{"formula": "AlMe3 adsorbed on bare tetragonal SrTiO3(001), TiO2-ended", "case": "coverage 0.83 per nm², reacted: split into AlCH3 (on O and Sr) and 2 × CH3 (on Ti), 2 Al-C bonds opened", "xc": "rev-vdW-DF2//r2SCAN+rVV10", "remark": "not checked against measurements; the real surface's reconstruction is left out; counts from the monomer, though the vapour can be largely dimers; other products may be lower", "reaction energy for chemisorption from the gas, with reaction at the surface (negative = exothermic) [eV]": -2.85}
{"formula": "HCHO adsorbed on bare Ir(111)", "case": "coverage 0.98 per nm², reacted: split into CHO (on Ir) and H (on Ir), 1 C-H bond opened", "xc": "vdW-DF2", "remark": "the same calculation in r2SCAN+rVV10 missed its lab check; other products may be lower", "reaction energy for chemisorption from the gas, with reaction at the surface (negative = exothermic) [eV]": -0.89}
{"formula": "OH adsorbed on Si(100)-(2×1), with one F on each dimer atom", "case": "coverage 0.85 per nm², reacted: its O on 2 Si, inserted into a surface bond, and in the surface 1 Si-Si bond opened", "xc": "rev-vdW-DF2//r2SCAN+rVV10", "remark": "not checked against measurements; electrons probably enter the slab's conduction band, so it's sensitive to the cell and method; other products may be lower", "reaction energy for chemisorption from the gas, with reaction at the surface (negative = exothermic) [eV]": -3.42}
{"formula": "RuO4 on O-precovered Ru(0001) (quarter monolayer, hcp hollows, 2×2 periodicity)", "case": "coverage 0.99 per nm², reacted: split into RuO2 (on Ru) and 2 × O (on Ru), 2 Ru-O bonds opened", "xc": "r2SCAN+rVV10", "remark": "not checked against measurements; other products may be lower", "reaction energy for chemisorption from the gas, with reaction at the surface (negative = exothermic) [eV]": -4.76}
{"formula": "HCl on fluorinated bixbyite In2O3(111) (3.4 bridging F/nm²)", "case": "coverage 0.56 per nm², reacted: split into Cl (on In) and H (on O), 1 Cl-H bond opened", "xc": "r2SCAN+rVV10", "remark": "not checked against measurements; other products may be lower", "reaction energy for chemisorption from the gas, with reaction at the surface (negative = exothermic) [eV]": -1.78}
{"formula": "CH3 on trimethylsilylated α-cristobalite SiO2(101) (2.4 OSiMe3 and 2.4 OH per nm²)", "case": "coverage 0.61 per nm², reacted: CH4 (with H from the surface, unbound)", "xc": "RPBE-D3//r2SCAN+rVV10", "remark": "not checked against measurements; one of several forms of this termination; other products may be lower", "reaction energy for chemisorption from the gas, with reaction at the surface (negative = exothermic) [eV]": -0.43}
{"formula": "TiCl4 on an unpassivated rutile TiO2(110) surface", "case": "coverage 0.87 per nm², reacted: split into TiCl2 (on O) and 2 × Cl (on Ti), 2 Ti-Cl bonds opened", "xc": "ωB97M-V//r2SCAN+rVV10", "remark": "not checked against measurements; depends on the slab's thickness; other products may be lower", "reaction energy for chemisorption from the gas, with reaction at the surface (negative = exothermic) [eV]": -2.22}
{"formula": "acetic acid adsorbed on hydroxylated monoclinic HfO2(-111), with 2.3 terminal OH, 2.3 bridging OH and 2.3 H2O per nm²", "case": "coverage 0.76 per nm², reacted: split into C2H3O2 (on Hf) and H (on O), 1 O-H bond opened", "xc": "HSE06-D3//r2SCAN+rVV10", "remark": "not checked against measurements; other products may be lower", "reaction energy for chemisorption from the gas, with reaction at the surface (negative = exothermic) [eV]": -1.77}